DFT-PBE gives monoclinic Ga₉Ta₂Zr (C2/m) a calculated band gap of 0.00 eV.
In experiments on C (Fd-3m), the band gap is 5.5 eV (diamond, 300 K). GFN1-xTB (tight binding) gives cubic diamond (C) a calculated band gap of 6.04 eV.
DFT-r2SCAN gives the Cd_In defect in hexagonal BiAu₂In (P6̄m2) (substitution level 1/8) a lattice constant a of 4.445 Å, a lattice constant c of 5.626 Å, a mean distance from the doped site to its 6 nearest neighbours of 2.919 Å and a change in volume per atom of -0.280 %.
DFT-PBEsol gives cubic Tl₃Gd (Pm3̄m) a mean Fermi velocity of 6.982 10⁵ m/s and a largest spin moment on one atom of 7.186 μB.
PBE+D3(BJ) gives a 2D form of monoclinic BiSbTe₃ (Cm) (2L) an ionization energy of 4.79 eV.
DFT-r2SCAN predicts that the Si_Ge defect (site 1 of 2) in orthorhombic Zn₃Ni₃Ge₂ (Pmm2) (12.5% Si-doped) has a density of states within about 0.4 eV of the Fermi level of 0.395 states/eV per atom.
DFT-r2SCAN predicts that the neutral Vac_Ti defect (next to 6 S) in a sheet of Ti₃S₅Se (27-site supercell, all Δμ = 0 relative to the elemental phases) has a defect formation energy of 6.25 eV.
revTPSS predicts that tetragonal In₂CdSe₄ (101) (I4̄2m) (slab thickness = 15.9 Å) has an ionization energy of 5.87 eV.
DFT-HSE06 predicts that the N_O defect in siderite (FeCO₃) (R3̄c) (4.17% N-doped) has a net spin moment of the cell of 33 μB and a largest spin moment on one atom of 3.658 μB.
PBE+D3 gives wurtzite AlP (112̄0) (P6₃mc) (slab thickness = 7.7 Å) an electron affinity of 3.84 eV.
MACE-MPA-0 (machine-learned potential) gives CdGeFe4O8 (F-43m) (remark: doubtful: the cell and its end members may not have kept one structure) an energy of mixing from GeFe2O4 and CdFe2O4 in the Fd-3m structure of 67.94 meV/atom.
rVV10 predicts that Al substituting for Mo (site 1 of 3) in WMo3Se2Te6 (P3m1) (16.7% Al) has a lattice constant a of 3.562 Å, a lattice constant c of 27.95 Å, a mean distance from the doped site to its 6 nearest neighbours of 2.697 Å and a change in volume per atom of 1.331 %.
DFT-PBE gives monoclinic HgCdMg₂Te₄ (Cm) a hole mass (harmonic mean over directions) of 0.233 m_e, a shear modulus (Hill average) of 12.76 GPa and a Young's modulus (Hill average) of 34.07 GPa.
PET-MAD-S 1.6 (machine-learned potential) predicts that tetragonal ordered Ga₀.₅Al₀.₅N (P4/mmm) has a volume of 8.8 Å³/atom.
DFT (LDA) gives trigonal ordered Mg₀.₇₅Zn₀.₂₅O (112̄0) (P3m1) (slab thickness = 8.0 Å) an ionization energy of 5.64 eV.
DFT (LDA) gives a (100) thin film of NiTiSi₂ (≈8-Å-thick layer with the outermost Ti substituted by Hf, indices in the ordered crystal's lattice basis) a density of states within about 0.2 eV of the Fermi level of 0.380 states/eV per atom.